First-principles data

## Fr3Rb(TeO3)2 (space group P-3m1)
r²SCAN+rVV10 results
calculated minimum direct band gap: 3.83 eV
calculated Eg^SOC: 3.68 eV
calculated smallest direct gap including spin–orbit coupling (SOC): 3.81 eV